Computed values

At the PBE level, a two-dimensional structure of W₃MoS₈ (tungsten molybdenum sulfide) (uniaxially strained in-plane by +1%, normal to a shortest lattice vector) shows a calculated minimum direct band gap of 1.864 eV.